Compound  Space group  Case  Theory  Remark  Result
HfN  Fm-3m  free-standing 0.64 nm thick (110) film, 4 atomic layers, 300 K, current along [1-10]  RPBE on rescaled r²SCAN geometries  not checked against measurements; functionals differ widely on its moments; another spin state competes  ballistic-limit G/W (chemical potential shift Δμ = -0.2 eV) 6.22 G₀/nm; ballistic-limit G/W (chemical potential shift Δμ = -0.1 eV) 6.00 G₀/nm; ballistic-limit G/W (chemical potential shift Δμ = +0.1 eV) 6.91 G₀/nm; ballistic-limit G/W (chemical potential shift Δμ = +0.2 eV) 7.73 G₀/nm
PtAl  P213  unsupported (100) film with a thickness of 0.73 nm, made, 6 atomic layers, Al/Pt termination on both surfaces, each cut 0.92 Å above the next Al/Pt layer, ordered Cl adlayer on the top surface at 4.2 atoms/nm², T = 300 K, transport along the lower-conductance in-plane <100> direction  PBEsol + non-self-consistent spin-orbit coupling on rescaled r²SCAN geometries  not checked against measurements  Sharvin conductance per unit width 3.15 G₀/nm; ballistic conductance per unit cross-sectional area 0.334 ×10¹⁵ S/m²; ballistic conductance per unit area normalised by its bulk value 1.69; CRTA conductivity divided by the bulk value at identical τ 1.68; ballistic conductance relative to the clean film along the same crystal direction 0.747
TaSi2  P6222  unsupported (10-11) film with a thickness of 0.43 nm, made, 11 atomic layers, symmetric Si termination, as-cut d_12 = 0.67 Å to the subsurface Si layer, T = 300 K, I ∥ [1-210]  DFT-r2SCAN  not checked against measurements; magnetic here, unlike the bulk, perhaps spuriously; functionals differ widely on its moments; very sensitive to the Fermi level  ballistic-limit G/W (chemical potential shift Δμ = -0.2 eV) 2.13 G₀/nm; ballistic-limit G/W (chemical potential shift Δμ = -0.1 eV) 2.14 G₀/nm; ballistic-limit G/W (chemical potential shift Δμ = +0.1 eV) 2.02 G₀/nm; ballistic-limit G/W (chemical potential shift Δμ = +0.2 eV) 1.70 G₀/nm
Co  Fm-3m  free-standing 3 nm thick (111) film, 15 atomic layers, 300 K, current along [10-1]  DFT-PBEsol  not checked against measurements  ballistic-limit G/W (chemical potential shift Δμ = -0.2 eV) 46.7 G₀/nm; ballistic-limit G/W (chemical potential shift Δμ = -0.1 eV) 48.6 G₀/nm; ballistic-limit G/W (chemical potential shift Δμ = +0.1 eV) 52.8 G₀/nm; ballistic-limit G/W (chemical potential shift Δμ = +0.2 eV) 55.8 G₀/nm
Os  P63/mmc  free-standing 1.08 nm thick (0001) film, 5 atomic layers, with 7.7 F atoms/nm² adsorbed in an ordered layer on the top face, 300 K, current along [1-100]  PBEsol on rescaled r²SCAN geometries  not checked against measurements  ballistic-limit G/W (chemical potential shift Δμ = -0.2 eV) 17.2 G₀/nm; ballistic-limit G/W (chemical potential shift Δμ = -0.1 eV) 17.5 G₀/nm; ballistic-limit G/W (chemical potential shift Δμ = +0.1 eV) 18.4 G₀/nm; ballistic-limit G/W (chemical potential shift Δμ = +0.2 eV) 19.0 G₀/nm
AuAl2  Fm-3m  free-standing 1.49 nm thick (110) film, 7 atomic layers, 300 K, current along [1-10]  PBEsol + non-self-consistent spin-orbit coupling on rescaled r²SCAN geometries  not checked against measurements  ballistic-limit G/W (chemical potential shift Δμ = -0.2 eV) 11.7 G₀/nm; ballistic-limit G/W (chemical potential shift Δμ = -0.1 eV) 11.9 G₀/nm; ballistic-limit G/W (chemical potential shift Δμ = +0.1 eV) 11.6 G₀/nm; ballistic-limit G/W (chemical potential shift Δμ = +0.2 eV) 11.0 G₀/nm
PdSi  Pnma  unsupported (100) film with a thickness of 0.56 nm, made, 8-atomic-layer slab, both surfaces Si-terminated, unrelaxed spacing of 0.97 Å to the subsurface Pd layer, T = 300 K, transport along [010]  PBEsol + non-self-consistent spin-orbit coupling on rescaled r²SCAN geometries  not checked against measurements  Sharvin conductance per unit width 3.53 G₀/nm; ballistic conductance per unit cross-sectional area 0.493 ×10¹⁵ S/m²; ballistic conductance per unit area normalised by its bulk value 1.00; CRTA conductivity divided by the bulk value at identical τ 0.558
Al3Hf  I4/mmm  free-standing 0.94 nm thick (112) film, D022 structure, 4 atomic layers, 300 K, current along [1-10]  DFT-r2SCAN  not checked against measurements  Sharvin conductance per unit width 4.28 G₀/nm; ballistic conductance per unit cross-sectional area 0.353 ×10¹⁵ S/m²; ballistic conductance per unit area normalised by its bulk value 0.758; CRTA conductivity divided by the bulk value at identical τ 0.391
MoP  P-6m2  unsupported (11-20) film with a thickness of 1.13 nm, made, slab of 7 atomic layers, ordered Cl adlayer (5.6 atoms/nm²) on the top surface, 300 K, transport along [1-100]  RPBE on rescaled r²SCAN geometries  not checked against measurements; functionals differ widely on its moments; the adsorbed atoms are so close that they probably repel and overlap  Sharvin conductance per unit width 4.20 G₀/nm; ballistic conductance per unit cross-sectional area 0.286 ×10¹⁵ S/m²; ballistic conductance per unit area normalised by its bulk value 0.479; CRTA conductivity divided by the bulk value at identical τ 0.157; relative contribution of the majority spin channel to the total ballistic conductance 48 %
TaN  Fm-3m  free-standing 2.2 nm thick (100) film, 10 atomic layers, 300 K, current along [001]  RPBE on rescaled r²SCAN geometries  not checked against measurements  ballistic-limit G/W (chemical potential shift Δμ = -0.2 eV) 27.1 G₀/nm; ballistic-limit G/W (chemical potential shift Δμ = -0.1 eV) 27.1 G₀/nm; ballistic-limit G/W (chemical potential shift Δμ = +0.1 eV) 25.5 G₀/nm; ballistic-limit G/W (chemical potential shift Δμ = +0.2 eV) 25.9 G₀/nm
TiN  Fm-3m  free-standing 5.08 nm thick (100) film, 24 atomic layers, 300 K, current along [001]  RPBE on rescaled r²SCAN geometries  not checked against measurements  Sharvin conductance per unit width 71.7 G₀/nm; ballistic conductance per unit cross-sectional area 1.08 ×10¹⁵ S/m²; ballistic conductance per unit area normalised by its bulk value 0.986; CRTA conductivity divided by the bulk value at identical τ 0.928
Re  P63/mmc  free-standing 3.11 nm thick (10-10) film, 26 atomic layers, both faces Re-terminated and cut 0.80 Å above the next layer, 300 K, current along [1-210]  PBEsol + non-self-consistent spin-orbit coupling on rescaled r²SCAN geometries  not checked against measurements  ballistic-limit G/W (chemical potential shift Δμ = -0.2 eV) 36.3 G₀/nm; ballistic-limit G/W (chemical potential shift Δμ = -0.1 eV) 33.5 G₀/nm; ballistic-limit G/W (chemical potential shift Δμ = +0.1 eV) 34.8 G₀/nm; ballistic-limit G/W (chemical potential shift Δμ = +0.2 eV) 34.3 G₀/nm
HfSi2  Cmcm  unsupported (010) film with a thickness of 3.89 nm, made, 26-atomic-layer slab, both surfaces Si-terminated, unrelaxed spacing of 2.10 Å to the subsurface Hf layer, T = 300 K, transport along [001]  PBEsol + non-self-consistent spin-orbit coupling on rescaled r²SCAN geometries  not checked against measurements  Sharvin conductance per unit width 19.2 G₀/nm; ballistic conductance per unit cross-sectional area 0.385 ×10¹⁵ S/m²; ballistic conductance per unit area normalised by its bulk value 0.926; CRTA conductivity divided by the bulk value at identical τ 0.830
ScAl  Pm-3m  free-standing 0.51 nm thick (100) film, 3 atomic layers, both faces Al-terminated, 300 K, current along [011]  PBEsol on rescaled r²SCAN geometries  not checked against measurements  Sharvin conductance per unit width 5.32 G₀/nm; ballistic conductance per unit cross-sectional area 0.821 ×10¹⁵ S/m²; ballistic conductance per unit area normalised by its bulk value 2.15; CRTA conductivity divided by the bulk value at identical τ 2.39
CuAl2  I4/mcm  unsupported (100) film with a thickness of 0.8 nm, made, 8-layer slab, Al-terminated on both sides, outermost Al–Al interlayer spacing 1.09 Å before relaxation, ordered O adlayer on the top surface at 3.5 atoms/nm², transport along [010] at 300 K  PBEsol on rescaled r²SCAN geometries  not checked against measurements; partly reconstructed from the ideal cut  ballistic-limit G/W (chemical potential shift Δμ = -0.2 eV) 5.83 G₀/nm; ballistic-limit G/W (chemical potential shift Δμ = -0.1 eV) 5.42 G₀/nm; ballistic-limit G/W (chemical potential shift Δμ = +0.1 eV) 5.76 G₀/nm; ballistic-limit G/W (chemical potential shift Δμ = +0.2 eV) 5.63 G₀/nm
Al3Sc  Pm-3m  unsupported (111) film with a thickness of 3.07 nm, made, slab of 13 atomic layers, ordered F adlayer (3.5 atoms/nm²) on the top surface, 300 K, transport along [1-21]  PBEsol on rescaled r²SCAN geometries  not checked against measurements  ballistic-limit G/W (chemical potential shift Δμ = -0.2 eV) 14.8 G₀/nm; ballistic-limit G/W (chemical potential shift Δμ = -0.1 eV) 13.6 G₀/nm; ballistic-limit G/W (chemical potential shift Δμ = +0.1 eV) 14.2 G₀/nm; ballistic-limit G/W (chemical potential shift Δμ = +0.2 eV) 13.8 G₀/nm
Al3Zr  I4/mmm  unsupported (110) film with a thickness of 0.71 nm, made, D0₂₃, 5 layers, double-sided Al termination, 300 K, conduction along [1-10]  RPBE on rescaled r²SCAN geometries  not checked against measurements  ballistic-limit G/W (chemical potential shift Δμ = -0.2 eV) 5.11 G₀/nm; ballistic-limit G/W (chemical potential shift Δμ = -0.1 eV) 4.86 G₀/nm; ballistic-limit G/W (chemical potential shift Δμ = +0.1 eV) 3.28 G₀/nm; ballistic-limit G/W (chemical potential shift Δμ = +0.2 eV) 2.45 G₀/nm
Al3Ti  I4/mmm  unsupported (101) film with a thickness of 1.13 nm, made, tI8 D0₂₂ lattice, 13-layer slab cut 0.87 Å above the next Al layer, Al termination top and bottom, at 300 K, current parallel to [1-1-1]  DFT-r2SCAN  not checked against measurements  ballistic-limit G/W (chemical potential shift Δμ = -0.2 eV) 7.12 G₀/nm; ballistic-limit G/W (chemical potential shift Δμ = -0.1 eV) 6.42 G₀/nm; ballistic-limit G/W (chemical potential shift Δμ = +0.1 eV) 4.56 G₀/nm; ballistic-limit G/W (chemical potential shift Δμ = +0.2 eV) 4.12 G₀/nm
Ru2Al3  I4/mmm  unsupported (101) film with a thickness of 1.86 nm, made, 31 atomic layers, symmetric Al termination, as-cut d_12 = 0.58 Å to the subsurface Al layer, T = 300 K, I ∥ [010]  PBEsol on rescaled r²SCAN geometries  not checked against measurements  Sharvin conductance per unit width 12.6 G₀/nm; ballistic conductance per unit cross-sectional area 0.525 ×10¹⁵ S/m²; ballistic conductance per unit area normalised by its bulk value 1.07; CRTA conductivity divided by the bulk value at identical τ 0.721
W2N  I41/amd  unsupported (100) film with a thickness of 0.21 nm, made, 1 monolayer, 300 K, transport along [010]  DFT-r2SCAN  not checked against measurements; magnetic here, unlike the bulk, perhaps spuriously  Sharvin conductance per unit width 2.03 G₀/nm; ballistic conductance per unit cross-sectional area 0.732 ×10¹⁵ S/m²; ballistic conductance per unit area normalised by its bulk value 0.833; CRTA conductivity divided by the bulk value at identical τ 0.680; ballistic conductance fraction max(G↑, G↓)/(G↑ + G↓) 50 %
Al3Ir  P63/mmc  unsupported (0001) film with a thickness of 0.39 nm, made, 3 atomic planes, both surfaces ending in Al 1.32 Å above the adjacent Al/Ir plane as cut, [1-100] transport direction, at 300 K  PBEsol + non-self-consistent spin-orbit coupling on rescaled r²SCAN geometries  not checked against measurements; run without spin, though it may be magnetic  Sharvin conductance per unit width 3.63 G₀/nm; ballistic conductance per unit cross-sectional area 0.727 ×10¹⁵ S/m²; ballistic conductance per unit area normalised by its bulk value 2.79; CRTA conductivity divided by the bulk value at identical τ 1.51
NbP  I41md  free-standing 1.09 nm thick (112) film, 10 atomic layers, unlike faces with the top one Nb-terminated, with 3.4 Cl atoms/nm² adsorbed in an ordered layer on the top face, 300 K, current along [11-1]  PBEsol on rescaled r²SCAN geometries  not checked against measurements; functionals differ widely on its moments  ballistic-limit G/W (chemical potential shift Δμ = -0.2 eV) 1.97 G₀/nm; ballistic-limit G/W (chemical potential shift Δμ = -0.1 eV) 2.27 G₀/nm; ballistic-limit G/W (chemical potential shift Δμ = +0.1 eV) 2.83 G₀/nm; ballistic-limit G/W (chemical potential shift Δμ = +0.2 eV) 2.77 G₀/nm
OsAl  Pm-3m  unsupported (100) film with a thickness of 0.45 nm, made, 3 atomic layers thick, Al-terminated top and bottom, current in the [011] direction at 300 K  PBEsol on rescaled r²SCAN geometries  not checked against measurements; the relaxation wasn't fully converged  Sharvin conductance per unit width 3.23 G₀/nm; ballistic conductance per unit cross-sectional area 0.557 ×10¹⁵ S/m²; ballistic conductance per unit area normalised by its bulk value 0.407; CRTA conductivity divided by the bulk value at identical τ 0.308; relative contribution of the majority spin channel to the total ballistic conductance 72 %
Ti  P63/mmc  unsupported (10-11) film with a thickness of 1.78 nm, made, 16 atomic planes, top and bottom Ti-terminated and truncated 0.37 Å above the next plane, [11-2-3] transport at 300 K  RPBE on rescaled r²SCAN geometries  not checked against measurements; functionals differ widely on its moments  Sharvin conductance per unit width 8.28 G₀/nm; ballistic conductance per unit cross-sectional area 0.356 ×10¹⁵ S/m²; ballistic conductance per unit area normalised by its bulk value 0.531; CRTA conductivity divided by the bulk value at identical τ 0.319; relative contribution of the majority spin channel to the total ballistic conductance 49 %
TiSi2  Fddd  unsupported (001) film with a thickness of 2.98 nm, made, a < b < c setting, 14 atomic layers thick, ordered F adlayer on the top surface at 5.1 atoms/nm², T = 300 K, transport along [1-10]  RPBE on rescaled r²SCAN geometries  not checked against measurements  Sharvin conductance per unit width 17.7 G₀/nm; ballistic conductance per unit cross-sectional area 0.456 ×10¹⁵ S/m²; ballistic conductance per unit area normalised by its bulk value 0.743; CRTA conductivity divided by the bulk value at identical τ 0.561; ballistic conductance relative to the clean film along the same crystal direction 0.972
WSi2  I4/mmm  unsupported (110) film with a thickness of 1.14 nm, made, slab of 5 atomic layers, ordered F adlayer (5.6 atoms/nm²) on the top surface, 300 K, transport along [1-10]  DFT-r2SCAN  not checked against measurements; magnetic here, unlike the bulk, perhaps spuriously; functionals differ widely on its moments  Sharvin conductance per unit width 5.46 G₀/nm; ballistic conductance per unit cross-sectional area 0.372 ×10¹⁵ S/m²; ballistic conductance per unit area normalised by its bulk value 2.84; CRTA conductivity divided by the bulk value at identical τ 1.59; relative contribution of the majority spin channel to the total ballistic conductance 53 %; ballistic conductance relative to the clean film along the same crystal direction 0.888
PtAl2  Fm-3m  unsupported (110) film with a thickness of 1.46 nm, made, 7-layer slab at 300 K, current in the [1-10] direction  PBEsol on rescaled r²SCAN geometries  not checked against measurements  Sharvin conductance per unit width 13.2 G₀/nm; ballistic conductance per unit cross-sectional area 0.702 ×10¹⁵ S/m²; ballistic conductance per unit area normalised by its bulk value 0.789; CRTA conductivity divided by the bulk value at identical τ 0.603
MoSi2  I4/mmm  unsupported (101) film with a thickness of 1.19 nm, made, conduction along [1-1-1] at 300 K, slab of 12 atomic layers cleaved to leave Si 0.99 Å above the underlying Mo plane on each face, ordered array of 7.4 Cl adatoms per nm² on the upper face  RPBE on rescaled r²SCAN geometries  not checked against measurements; the adsorbed atoms are so close that they probably repel and overlap  ballistic-limit G/W (chemical potential shift Δμ = -0.2 eV) 3.48 G₀/nm; ballistic-limit G/W (chemical potential shift Δμ = -0.1 eV) 3.55 G₀/nm; ballistic-limit G/W (chemical potential shift Δμ = +0.1 eV) 3.00 G₀/nm; ballistic-limit G/W (chemical potential shift Δμ = +0.2 eV) 2.57 G₀/nm
NiSi  Pnma  unsupported (001) film with a thickness of 1.11 nm, made, conduction along [010] at 300 K, slab of 16 atomic layers cleaved to leave Si 0.59 Å above the underlying Ni plane on each face, ordered array of 5.9 Cl adatoms per nm² on the upper face  DFT-r2SCAN  not checked against measurements  Sharvin conductance per unit width 8.32 G₀/nm; ballistic conductance per unit cross-sectional area 0.578 ×10¹⁵ S/m²; ballistic conductance per unit area normalised by its bulk value 1.02; CRTA conductivity divided by the bulk value at identical τ 0.848; ballistic conductance relative to the clean film along the same crystal direction 1.11
VSi2  P6222  unsupported (10-11) film with a thickness of 0.74 nm, made, 16 atomic layers, symmetric Si termination, as-cut d_12 = 0.60 Å to the subsurface Si layer, T = 300 K, I ∥ [11-2-3]  PBEsol on rescaled r²SCAN geometries  not checked against measurements; functionals differ widely on its moments  Sharvin conductance per unit width 2.76 G₀/nm; ballistic conductance per unit cross-sectional area 0.289 ×10¹⁵ S/m²; ballistic conductance per unit area normalised by its bulk value 0.615; CRTA conductivity divided by the bulk value at identical τ 0.248
Nb  Im-3m  unsupported (110) film with a thickness of 1.17 nm, made, slab of 5 atomic layers, ordered N adlayer (6.4 atoms/nm²) on the top surface, 300 K, transport along [001]  RPBE on rescaled r²SCAN geometries  not checked against measurements; functionals differ widely on its moments  Sharvin conductance per unit width 19.8 G₀/nm; ballistic conductance per unit cross-sectional area 1.30 ×10¹⁵ S/m²; ballistic conductance per unit area normalised by its bulk value 0.684; CRTA conductivity divided by the bulk value at identical τ 0.520; ballistic conductance relative to the clean film along the same crystal direction 0.800
OsSi  Pm-3m  unsupported (111) film with a thickness of 1.78 nm, made, 21 atomic layers thick, Si-terminated top and bottom, current in the [1-21] direction at 300 K  PBEsol on rescaled r²SCAN geometries  not checked against measurements  Sharvin conductance per unit width 11.2 G₀/nm; ballistic conductance per unit cross-sectional area 0.488 ×10¹⁵ S/m²; ballistic conductance per unit area normalised by its bulk value 1.02; CRTA conductivity divided by the bulk value at identical τ 0.701